Computed values

We ran SevenNet-0 (machine-learned potential) on CoNi$_3$Ge$_2$Si$_2$ (space group P4mm) and found that its volume is 12 Å³/atom.

We ran B3PW91 on PbSnSSe (space group Pm) (-3% biaxial strain in the (001) plane, other dimensions held) and found that its calculated lowest direct bandgap is 1.572 eV.

When Ga$_2$SbBi (space group P4mm) (under 6 GPa) is calculated with PBE+D3(BJ), the electronic density of states at the Fermi level N(E$_F$) is 0.394 states/eV per atom.

When SrAl2Si2 (space group P-3m1) (at 3 GPa) is calculated with PBE+D3, the volume is 21 Å³/atom.

We ran optB86b-vdW on LaPbAlNbO$_6$ (space group P4/nmm) (remark: doubtful: it includes the strain energy of another functional's geometry) and found that its relative energy vs. F-43m ordering is -18.33 meV atom⁻¹.

We ran DFT-PBE on the lithium copper antimonide Li$_2$CuSb (space group Fm-3m) and found that its volume is 16 Å³/atom.

We ran PET-OMat-S (machine-learned potential) on Nb$_3$AlC$_2$N$_2$ (space group Cm) and found that its shear modulus (VRH average) is 108.2 GPa, its E$_{Hill}$ is 282.9 GPa, its Poisson's ratio (Voigt–Reuss–Hill average) is 0.307, its polycrystalline P-wave velocity is 7.608 km s⁻¹, its transverse sound velocity v$_t$ of the polycrystalline aggregate is 4.011 km s⁻¹ and its Debye temperature Θ$_D$ from the average sound velocity is 599.6 K.

When Ga$_4$SeTe$_5$ (space group Cm) is calculated with rev-vdW-DF2, the ΔE$_f$ is -0.2 eV/atom.

We ran rSCAN on GeTeO$_4$ (space group Cmmm) and found that its electron effective mass m* is 0.82 m₀.

We ran PET-OMAD-S+D3(BJ) (machine-learned potential) on Bi$_4$Te$_2$Se (space group R-3m) and found that its stiffness matrix element C44 is 38.31 GPa.

When the lutetium scandium tantalum oxide LuScTa$_2$O$_8$ (space group P2) (ε_[001] = -1%, uniaxial) is calculated with DFT-PBEsol, the cell parameter a is 4.911 angstrom, the b-axis lattice constant is 5.687 angstrom, the length of lattice vector c is 5.095 angstrom, the mass density is 8.291 g cm⁻³, the average nearest-neighbour interatomic distance is 1.959 angstrom and the shortest bond length from O to its first coordination sphere is 1.892 angstrom.

When the tungsten molybdenum oxide W$_3$MoO$_{12}$ (space group I4mm) is calculated with r2SCAN+rVV10 (remark: doubtful), the harmonic average of the effective mass of holes over crystal directions is 1.643 m₀.

When Sr2RuNbO6 (space group P4/mmm) (-1.5% biaxial strain in the (001) plane) is calculated with MACE-MPA-0 (machine-learned potential), the volume is 13 Å³/atom.

When Cd$_4$SSe$_2$Te (space group Pm) is calculated with Stillinger-Weber (force field), the shear modulus (VRH average) is 29.16 GPa, the E$_{Hill}$ is 73.67 GPa, the Poisson's ratio (Voigt–Reuss–Hill average) is 0.263, the polycrystalline P-wave velocity is 4.022 km s⁻¹, the transverse sound velocity v$_t$ of the polycrystalline aggregate is 2.280 km s⁻¹ and the Debye temperature Θ$_D$ from the average sound velocity is 247.4 K.

We ran DFT-PBE on Sn$_3$GeSi$_2$N$_8$ (space group C2) (ε_[010] = +1.6%, uniaxial) and found that its distance from germanium to the furthest atom in its first coordination sphere is 1.917 angstrom and its average strain perpendicular to the loading direction is -0.663 %.

We ran DFT-PBEsol on GeSi$_2$ (space group P-3m1) (-1% isotropic strain within the (0001) plane) and found that its lattice strain Δd/d$_0$ of the (0001) planes is 0.428 %.

We ran DFT-PBE on the barium hafnium titanium oxide Ba$_3$HfTi$_2$O$_9$ (space group Pmm2) ((100) biaxial strain, ε$_∥$ = +2.4%, ε$_⊥$ = 0) and found that its energy relative to the unstrained structure is 13.03 meV atom⁻¹ and its average in-plane stress (tensile positive) is 6.169 GPa.

When Al$_4$PAs$_2$Sb (space group Pmm2) (+1% isotropic strain within the (001) plane) is calculated with HSE06@PBE, the calculated lowest direct bandgap is 1.437 eV.

We ran SevenNet-l3i5 (machine-learned potential) on CuCoNi intermetallic (space group I4mm) and found that its shear modulus (VRH average) is 78.91 GPa, its E$_{Hill}$ is 208.5 GPa, its stiffness matrix element C11 is 342.1 GPa, its stiffness matrix element C12 is 94.82 GPa, its stiffness matrix element C13 is 160.8 GPa and its stiffness matrix element C33 is 235.9 GPa.

When the cadmium mercury telluride CdHgTe$_2$ (space group P4/mmm) is calculated with DFT-PBEsol, the ΔE$_f$ is -0.2 eV/atom.

When the hafnium oxide HfO$_2$ (space group C2/m) (+0.8% isotropic strain within the (100) plane) is calculated with DFT-PBE, the harmonic average of the effective mass of holes over crystal directions is 4.929 m₀, the energy relative to the unstrained structure is 1.423 meV atom⁻¹ and the average in-plane stress (tensile positive) is 2.103 GPa.

When the tin hydride SnH (space group P4$_2$/mmc) is calculated with rev-vdW-DF2, the volume is 18 Å³/atom.

We ran MACE-MPA-0 (machine-learned potential) on the nickel zinc silicide Ni$_{10}$Zn$_3$Si$_3$ (space group Amm2) and found that its lowest q = 0 optical phonon frequency ν$_{opt}$ (minus sign if imaginary) is 72.16 cm^-1.

We ran DFT-HSE06 on AlBN$_2$ (space group P-6m2) and found that its calculated bandgap energy is 3.6 eV.

We ran DFT-PBEsol on Ni4B3 (space group Pnma) (-3% biaxial strain in the (001) plane, other dimensions held) and found that its DOS near E$_F$ (about ±0.4 eV) is 0.321 states/eV per atom, its energy relative to the unstrained structure is 31.77 meV atom⁻¹ and its average in-plane stress (tensile positive) is -22.34 GPa.

We ran DFT-PBEsol on TiW4 (space group Fmmm) and found that its calculated bandgap energy is 0.0 eV.

In the lab, KTa0.5Nb0.5O3 (alloy) shows a band gap of 3.6 eV. When the potassium tantalum niobium oxide K$_2$TaNbO$_6$ (space group Amm2) is calculated with DFT-PBEsol, the calculated bandgap energy is 2.0 eV.

When NbAl intermetallic (space group Cmmm) is calculated with DFT-PBEsol, the incompressibility is 151 GPa.

We ran DFT-r2SCAN on the potassium bismuth tin oxide KBiSn$_2$O$_6$ (space group P4/mmm) and found that its ΔE$_f$ is -1.7 eV/atom.

We ran PET-OMat-S (machine-learned potential) on Hg$_3$S$_2$Se (space group I-4m2) and found that its lowest q = 0 optical phonon frequency ν$_{opt}$ (minus sign if imaginary) is 23.66 cm^-1.

We ran DFT (LDA) on Cs$_2$Al$_2$SO$_3$ (space group R-3m) and found that its harmonic average of the effective mass of holes over crystal directions is 1.843 m₀.

We ran vdW-DF-cx on Zr2NbN3 (space group Immm) and found that its volume is 11 Å³/atom.